First-principles data

HSE06 on r2SCAN+rVV10 geometries run on Sn-alloyed SrTiO₃ perovskite with 5 Sn on the Ti sublattice per 8 formula units, one SQS supercell, lattice and ions fully relaxed (remark: not checked against measurements) finished: relative energy ΔE referenced to 0.375 perovskite SrTiO₃ and 0.625 perovskite SrSnO₃ = 35.6 meV per formula unit